## gas-phase abstraction Ru(cymene)(tmm) + OH → Ru(cyclo[C(C(CH3)2)CHCHC(CH3)CHCH])(tmm) + H2O, cymene: p-cymene, tmm: trimethylenemethane
r2SCAN-D4//ωB97X-D3(BJ) results
remark: the same calculation in ωB97M-V missed its lab check on activation energies
activation enthalpy ΔH‡ at 298 K for the doublet pathway from isolated reactants: -66.3 kJ mol⁻¹

## the gas-phase reaction RuO4 + Si(NH2)(OSiH3)3 → RuO3(NHSi(OSiH3)3)(OH), second reactant: a molecular model of an amino group on oxide; surface modeled: silicon oxynitride
PW6B95-D3(BJ)//ωB97X-D3(BJ) results
remark: not checked against measurements; spin-contaminated; part of the path wasn't followed, so the barrier may be higher
enthalpic barrier at 298 K from infinitely separated reactants along the singlet reaction path: 121.1 kJ mol⁻¹

## the gas-phase ligand exchange TiBr4 + SiH(CH3)3 → TiHBr3 + SiBr(CH3)3
PBE0-D3(BJ)//ωB97X-D3(BJ) results
remark: not checked against measurements
enthalpic barrier at 298 K from infinitely separated reactants along the singlet reaction path: 79.4 kJ mol⁻¹

## gas-phase reaction Hf(CH3)2Cp2 + Si(NH2)4 → Hf(NHSi(NH2)3)(CH3)Cp2 + CH4, second reactant: a molecular model of an amino group; surface modeled: silicon nitride
ωB97M-V//ωB97X-D3(BJ) results
remark: not checked against measurements
enthalpic barrier at 298 K from infinitely separated reactants along the singlet reaction path: 62.7 kJ mol⁻¹

## the gas-phase reaction HfCpCl3 + SiH(OSiH3)3 → HfHCl3 + Si(OSiH3)3(cyclo[CHCHCHCHCH]), second reactant: a molecular model of a hydride; surface modeled: silica
r2SCAN-D4//ωB97X-D3(BJ) results
remark: not checked against measurements; the saddle lies below the separated products; another of the model's groups binds in the highest saddle, which may lie too low
enthalpic barrier at 298 K from infinitely separated reactants along the singlet reaction path: 123.7 kJ mol⁻¹

## gas-phase protolysis RhCp(CO)2 + CH3OH → Rh(CH3O)(CO)2 + CpH
ωB97M-V//ωB97X-D3(BJ) results
remark: this method missed its lab check on activation energies; the saddle lies below the separated products
enthalpic barrier at 298 K from infinitely separated reactants along the singlet reaction path: 104.7 kJ mol⁻¹

## gas-phase reaction BMe2(iBu) → BHMe2 + Me2C=CH2
ωB97M-V results
remark: this method missed its lab check
enthalpy of activation at 298 K (one step): 119.0 kJ mol⁻¹
one-step free-energy barrier, ΔG‡, at T = 298 K and p = 1 bar: 127 kJ mol⁻¹
one-step free-energy barrier, ΔG‡, at T = 500 K and p = 1 bar: 131 kJ mol⁻¹
one-step free-energy barrier, ΔG‡, at T = 700 K and p = 1 bar: 135 kJ mol⁻¹
one-step activation entropy at 298 K and 1 bar: -28 J/(mol K)

## the gas-phase protolysis NbCl5 + HN(CH3)2 → Nb(N(CH3)2)Cl4 + HCl
ωB97M-V//ωB97X-D3(BJ) results
remark: this method missed its lab check on activation energies
enthalpic barrier at 298 K from infinitely separated reactants along the singlet reaction path: 31.8 kJ mol⁻¹

## gas-phase reaction C6H5NH2 + Si(OCH3)(OSiH3)3 → CH3OH + Si(OSiH3)3(NHC6H5), second reactant: a molecular model of a methoxy group; surface modeled: silica
PBE0-D3(BJ)//ωB97X-D3(BJ) results
remark: not checked against measurements
enthalpic barrier at 298 K from infinitely separated reactants along the singlet reaction path: 119.6 kJ mol⁻¹

## gas-phase reaction Ge(OMe)4 + H2S → Ge(OMe)3(SH) + MeOH
PBE0-D3(BJ) results
remark: not checked against measurements; the barrier from the reactants' complex may be much higher
apparent enthalpy barrier of the single step at 298 K, relative to infinitely separated reactants: 56.2 kJ mol⁻¹
entropy of activation at 298 K and 1 bar (elementary step, from separated reactants): -162 J/(mol K)

## gas-phase reaction Rh(allyl)(CO)2 + NH3 → Rh(NH2)(CO)2 + propene
ωB97M-V//PBE0-D3(BJ) results
remark: not checked against measurements; the saddle lies below the separated products; the barrier from the reactants' complex may be much higher
apparent enthalpy barrier of the single step at 298 K, relative to infinitely separated reactants: 86.5 kJ mol⁻¹
Gibbs free energy of activation at 298 K and 1 bar (one step, relative to separated reactants): 131 kJ mol⁻¹
Gibbs free energy of activation at 500 K and 1 bar (one step, relative to separated reactants): 162 kJ mol⁻¹
Gibbs free energy of activation at 700 K and 1 bar (one step, relative to separated reactants): 192 kJ mol⁻¹

## gas-phase reaction Al(CH3CH(CH2)CH3)2(CH3O) → Al(CH3CH(CH2)CH3)(CH3O)(CH3) + CH3CHCH2
RPBE//PBE0-D3(BJ) results
remark: the same calculation in ωB97M-V missed its lab check on main-group barriers
activation enthalpy at 298 K (one step): 139.3 kJ mol⁻¹